- amorphous 1:4:1 indium-gallium-zinc oxide, O atom (bonded to 1 In and 3 Ga; 2.82 Å from the defect) at an O vacancy holding two H (charge 0; as two H on metals; the missing O was bonded to 1 In and 2 Ga; nearest metals Ga at 2.1 Å, Ga at 2.4 Å, In at 2.5 Å, Ga at 2.9 Å and Ga at 3.3 Å): LAK on r2SCAN geometries (remark: such values missed their lab check; a learned potential made the glass; the sign means little, as η is near 1) ¹⁷O quadrupole coupling constant (C_Q) 2.44 MHz
- amorphous Al2O3 with 7.2 F per nm², reaction F* + MoOCl4 → MoOFCl4* (bound by one of its O in the place of that F), 1.11 nm² cell: ωB97M-V//r2SCAN+rVV10 (remark: not checked against measurements; one patch of a glass that a learned potential made; the slab has a lower form) reaction energy before product desorption, relative to the separated reactants -0.43 eV
- α-cristobalite SiO2(101) with 4.9 single silanols per nm², Hf atom (in C16H41HfN4; bonded to 4 N, and to O of the surface) of reacted Hf(NEt2)4 (turned into C16H41HfN4 (with H from the slab, on O)), coverage 0.61 per nm²: r2SCAN ΔSCF on r2SCAN+rVV10 geometries (remark: its lab check passed, but had no case like this; its calibration, in a metal, may not carry over; other products may be lower; less sure for a transition metal in a compound) EB(Hf 4f7/2) (adsorbate-free surface E_vac = 0, calibrated to one experimental line) 20.49 eV
- the gas-phase dissociative ionization e⁻ + CH2FCH2F → CH2F⁺ + CH2F + 2 e⁻, parent molecule: 1,2-difluoroethane: r2SCAN-D4//ωB97X-D3(BJ) 0 K thermochemical limit for the reaction 12.83 eV
- wurtzite Al0.667Ga0.333N, 180° domain wall, (11-20) wall plane, armchair inversion domain boundary, single random configuration of 240 sites: HSE06 on r2SCAN+rVV10 geometries (remark: not checked against measurements) EDW 319 mJ/m², mean energy barrier for one-step propagation of a planar domain wall 318 mJ/m²
- interstitial C near the interface of SiO2 on the polar faces of 4H-SiC, 1.0 Å into the amorphous SiO2 from interface 1, the Si face, (0001), of 4H-SiC against SiO2, bonded to 1 H + 1 O + 1 Si at charge +2, bonded to 1 O + 3 Si at charge -2: HSE06 (remark: one site in one model; the defect moves or rebonds away from this site) integrated spin density in charge state +2 0.00 Bohr magnetons, length of the shortest bond formed by the C atom, with H, charge state +2 1.098 Å, partial charge of the carbon atom from intrinsic atomic orbitals, charge state +2 0.02 e
- bcc Mo(110) roughened by 0.25 monolayer of its own atoms on random lattice sites, mean of 2 samples, 112 Å² surface cell: PBEsol + Boltzmann transport (remark: the same calculation in r2SCAN missed its lab check) 1 - p (0 for a specular surface) 0.744, surface-scattering contribution to the resistivity–thickness product per surface, thick-film limit, averaged over current directions 7.62 μΩ cm nm, resistivity increase due to surface scattering times film thickness, per surface, for thick films carrying current along [001] 8.80 μΩ cm nm, resistivity increase due to surface scattering times film thickness, per surface, for thick films carrying current along [1-10] 6.44 μΩ cm nm
- an isolated pair of neutral K and Ca atoms, lowest electronic state found, the interaction energy over the bare nuclei's repulsion: scalar-relativistic r2SCAN (remark: not checked against measurements) V(r)/[Z₁Z₂e²/(4πε₀r)] at a separation of 1.1 Å 0.0136, V(r)/[Z₁Z₂e²/(4πε₀r)] at a separation of 1.2 Å 0.0106, V(r)/[Z₁Z₂e²/(4πε₀r)] at a separation of 1.3 Å 0.00826, V(r)/[Z₁Z₂e²/(4πε₀r)] at a separation of 1.4 Å 0.00645, V(r)/[Z₁Z₂e²/(4πε₀r)] at a separation of 1.5 Å 0.00503, V(r)/[Z₁Z₂e²/(4πε₀r)] at a separation of 1.6 Å 0.00393
- aqueous-phase reaction of two molecules of HF with the Si model cluster Si(SiH3)2(OH)-SiH3 that breaks the Si–Si bond, 3 extra explicit H2O, [preassociated etchant] = 1 M, associative mechanism: ωB97M-V/SMD//B3LYP-D4 (remark: this method missed its lab check) gas-phase ΔEel part of the activation Gibbs energy at 25 °C 69.5 kJ mol⁻¹, ΔΔG‡_solv (continuum model, 25 °C) -25.2 kJ mol⁻¹, ΔZPE‡ at 25 °C 5.1 kJ mol⁻¹, thermal enthalpy correction to ΔG‡ (excluding ZPE) at 25 °C -0.7 kJ mol⁻¹, entropic barrier −TΔS‡ at 25 °C 55.7 kJ mol⁻¹
- formation of the PHF⁺/F⁻ ion pair in electron collisions with free PHF2 molecules: B2GP-PLYP-D3(BJ)//ωB97X-D3(BJ) (remark: not checked against measurements) 0 K thermochemical limit for the reaction 11.12 eV
- Ga2O3 with an amorphous structure, H atom (of a hydroxyl; nearest O at 0.972 and 2.12 Å; its O has Ga at 1.92 Å (which has 5 O), Ga at 1.99 Å (6 O)) at interstitial H (charge -1; as a hydroxyl; nearest metals Ga at 2.3 Å, Ga at 2.5 Å, Ga at 2.6 Å, Ga at 2.9 Å and Ga at 3.2 Å): LAK on r2SCAN geometries (remark: such values missed their lab check, which had only other elements; a learned potential made the glass; metals trap two of the electrons, and in HSE06 such forms are almost never as stable as charge +1; includes a lasting rearrangement of the glass) NQCC C_Q for ²H 0.275 MHz, asymmetry parameter η of the electric field gradient tensor 0.06
- vacancy of N in free-standing monolayer ZrNCl (β): r2SCAN+rVV10 (remark: depends on the cell's size; not checked against measurements) formation energy of the neutral defect relative to gas-phase N2 3.48 eV